Simulation summary

Crystal & Symmetry & Method & Remark & Excess enthalpy over a mechanical mixture of Fm$\bar{3}$m Ba$_{2}$ZnWO$_{6}$ and Fm$\bar{3}$m Sr$_{2}$ZnWO$_{6}$ [meV atom⁻¹] \\
\hline
BaSrZnWO$_{6}$ & F$\bar{4}$3m, #216 & PBEsol & doubtful: the cell and its end members may not have kept one structure & 4.563 \\